## monoclinic vanadyl phosphate [C2/m]
HSE results
theoretical energy band gap: 3.3 eV

## ilmenite potassium metaantimonate
GGA-PBEsol results
theoretical minimum direct band gap: 2.722 eV